Computed values

crystal, symmetry, case, method, result
RbMoO3(IO3), Pna21, -, DFT-r2SCAN, net spin moment 0.00 μB/atom
Ta7Zn4Li5O24, #146, start: r²SCAN, GW (G0W0 from r²SCAN), calculated band gap 5.31 eV